Computed values

Zr2YN3 (001) in I4/mmm (20.9 Å thick) was studied in r2SCAN, where its DOS within ~0.2 eV of E_F equals 0.226 states/eV per atom. Within optPBE-vdW, a thin film exposing the (10-10) face of AgAu5 (approximately 9 Å in thickness, {11-20}-oriented in the parent hexagonal frame, copper in place of the outermost gold) (remark: doubtful) is found to have a DOS within ~0.2 eV of E_F of 0.247 states/eV per atom.